## transgranular (lattice) diffusion of Sb in fcc Rh
DFT (PBEsol) results
remark: the same calculation in r2SCAN missed its lab check
energy barrier for migration of the pair formed by Sb on a Rh site and a Rh vacancy: 2.10 eV